DFT results

Ga4BeCo5 in P4/mmm by DFT (r2SCAN) => E_f -0.18 eV/atom
AlPt2Li in I4/mmm by r²SCAN+rVV10 => E_f -0.98 eV/atom